Computed values

We ran r2SCAN+U on GaV2O4F [C2/m] and found that its total magnetic moment per atom is 0.00 Bohr magnetons per atom.
When hexagonal AlB2 (aluminium diboride) [P6/mmm] (spin-orbit: if heavy) is calculated with isotropic Eliashberg theory in r2SCAN, the T_c from the isotropic Eliashberg equations using r2SCAN with any SOC correction applied is 2.7 K.
We ran HSE06 on tetragonal LiGa2SbTe2 [I-4m2] and found that its calculated E_g is 1.12 eV.
When tetragonal LuMgHf2N4 [I-4m2] is calculated with r2SCAN, the formation energy per atom is -1.83 eV per atom.
When cubic Tl2SbTe [Fm-3m] is calculated with r2SCAN, the formation energy per atom is 0.08 eV per atom.
We ran r2SCAN on rhombohedral AlRhO3 [R3c] and found that its volumetric mass density is 6.18 g/cm^3, its E_compound − E_competing phases is 45 meV per atom and its cohesive energy (E_coh) is 5.59 eV per atom.
We ran r2SCAN+U on orthorhombic K3VO4 (tripotassium vanadate) [Pnma] and found that its rigidity modulus is 16 GPa and its Young's modulus is 43 GPa.
When rhombohedral YScSe2 [R-3m] is calculated with PBEsol, the formation energy per atom is -1.76 eV per atom.
When rhombohedral ordered Ga0.5Al0.5F3 [R-3] is calculated with HSE06, the calculated E_g (direct) is 8.93 eV.
When orthorhombic perovskite lanthanum gallium oxide (wavelength: 193, thickness: 2000, diameter: 80, bias: 5, gap: HSE06, bands: semilocal) is calculated with AMSET (on r2SCAN's bands), the electron mobility in the photodiode is 69.3 cm² V⁻¹ s⁻¹ and the μ_h (photodiode) is 6.7 cm² V⁻¹ s⁻¹.
We ran r2SCAN+rVV10 on monoclinic Pb2SnGeTe4(11-2) [Cm] and found that its E_surf is 0.39 J m-2.
We ran Boltzmann equation in PET-MAD, on a structure that the potential relaxed and DFT didn't on zincblende aluminium nitride (temperature: 300, grain: 20) and found that its orientationally averaged lattice thermal conductivity κ_lat with grain-boundary scattering (d = 20 nm, T = 300 K, ML potential, BTE) is 39.72 W/(m·K).
When trigonal CaAl2Si2 [P-3m1] is calculated with r2SCAN, the volumetric mass density is 2.37 g/cm^3, the cohesive energy (E_coh) is 4.08 eV per atom and the total DOS at the Fermi energy is 0.092 per eV per atom.
When monoclinic MgIn2P12N22 [C2/m] is calculated with HSE06, the calculated E_g is 4.23 eV.
When trigonal SbB3N3 [P3] is calculated with HSE06, the calculated E_g (direct) is 1.44 eV.
When c-Zr3N4 [I-43d] (carriers: electrons) is calculated with full matrix elements in PBEsol, on HSE06's bands, the full-matrix-element electron mobility is 500 cm² V⁻¹ s⁻¹.